Simulation summary

With r2SCAN, we obtain for AgPd$_{11}$Cu$_{4}$B$_{2}$ (Pm) (far pair) a minimum distance between the two silver atoms of 5.066 Å.
Calculations on Fe$_{5}$AgGe$_{2}$ (R3m) (close pair) with r2SCAN yield a minimum distance between the two silver atoms of 2.652 Å.